Simulation summary

Compound  Space group  System  Method  Remark  Result
Ag2 Ba1 Sb1 Si1  I4mm  -  DFT-HSE06  doubtful: it includes the strain energy of another functional's geometry  formation energy from the elements -0.4 eV per atom
La1 Mo1 O4  I41/amd  -  DFT-r2SCAN  doubtful: it includes the strain energy of another functional's geometry  formation energy from the elements -2.9 eV per atom
Ca2 Ge3 In1 Ir4  P-4m2  -  HISS  -  theoretical VBM–CBM gap 0.0 eV
C14H12N2S4  P-1  at 2 GPa  r²SCAN+D3(BJ)  doubtful  electron effective mass 2.02 m₀
Cr1 Hf1 N4 Ti2  Cmmm  +0.5% uniaxial deformation along [010]  DFT-PBEsol  -  magnetic moment per atom 0.1 μ_B/atom
SnPt3S8  C2/m  -1.2% biaxial strain in the (100) plane  r²SCAN+rVV10  -  total energy per atom referenced to zero strain 3.695 meV atom⁻¹; average in-plane stress (tensile positive) -2.470 GPa
Ir6 Mn1 Ta1  P4/mmm  two-up, one-down spin sequence  DFT (LDA)  -  magnetic moment per atom 0.1 μ_B/atom
In1 Pd6 Te1  P4/mmm  -1% uniaxial deformation along [110]  optB88-vdW  -  DOS within ~0.2 eV of E_F 0.624 states/eV per atom; total energy per atom referenced to zero strain 0.624 meV atom⁻¹; σ_uniaxial (tensile > 0) -1.140 GPa